Task: estimate the DFT (LDA) result for MnS2 (P-1, no. 2) (remark: doubtful: the gap is so narrow that the bands may be inverted).
Answer: CBM effective mass 5.22 m₀

Q: What does DFT (LDA) give for AlN3ScY (P2/m, no. 10) (remark: doubtful: the gap is so narrow that the bands may be inverted)?
A: The CBM effective mass is 0.26 m₀.

Q: What does DFT (r2SCAN) give for SnBiSbTe4 (C2/m)?
A: The CBM effective mass is 0.16 m₀.

Q: What does DFT (r2SCAN) give for Al2As3GaIn2P2 (Pm, no. 6)?
A: The CBM effective mass is 0.10 m₀.